Simulation summary

the Mg-Ru-In-Ga compound Mg₂RuIn₂Ga (space group C2/m) was studied in DFT-LDA (remark: doubtful: it includes the strain energy of another functional's geometry), where its enthalpy of mixing ΔH_mix from the R-3m end members Mg₂RuGa₃ and Mg₂RuIn₃ equals 14.52 meV per atom.